1. AgAuO2 (#12): DFT-HSE06 calculated min. direct gap 1.42 eV
2. TlHf2TiS6 (#189): DFT-r2SCAN E_form -1.54 eV/atom
3. Zn ZIF with CH3 at position 2 and H at 4 and 5: our DFT code (PBE-D4) bulk modulus B (isotropic strain) 8.45 GPa, ε(0) 2.08, density 0.915 g/cm³
4. Yb4Sb2O (#139), (110) surface: r²SCAN+rVV10 surface energy γ 1.06 J/m^2
5. CsPdSi (#12): DFT-r2SCAN E_form -0.40 eV/atom
6. beta-TaON (P21/c): DFT-HSE06 calculated band-gap energy 3.14 eV; vs lab value: band gap 2.5 eV
7. cubic phase of BN grown with anion share 1 at 1700 °C and containing beryllium impurities at 10^18.8 per cm³: VASP (PBEsol) decimal logarithm of the hole number density per cubic centimetre 18.11, dopant chemical potential relative to saturation -0.891 eV
8. GaAs, doped with 10^19.15 cm⁻³ Zn, grown at 600 °C with anion share 0.7: VASP (PBEsol with hybrid band edges) (remark: in holes, at the solubility limit) doping limit in cm⁻³ (log10) 19.71
9. (111) surface of platinum at 1000 Pa and 170 °C: our DFT code (PBE) (remark: counted from water less hydrogen) energy of O(ads) 1.19 eV
10. InSe with Cd impurities at 10^15.2 cm⁻³, grown at 300 °C under conditions corresponding to 1 on a scale from anion-poor (0) to anion-rich (1): our DFT code (r²SCAN) (remark: an upper limit) base-10 logarithm of the compensating charge per cubic centimeter 12
11. HoAgPb (#186): DFT-r2SCAN mean atomic volume 24.4 A^3/atom
12. RuTeS (#198): a learned potential, on slabs that it relaxed and DFT didn't ⟨γ⟩_Wulff (MLIP-relaxed slabs, not DFT-relaxed) 1.50 J/m^2, area fraction of the dominant facet family in the Wulff shape (MLIP-relaxed slabs, no DFT relaxation) 52 %, flatness of the equilibrium crystal shape from slabs relaxed with a machine-learning potential rather than DFT 1, elongation of the Wulff construction from slabs optimized with a machine learning interatomic potential but not with DFT 1, sphericity Ψ of the Wulff construction from slabs optimized with a machine-learned interatomic potential and not with DFT 0.94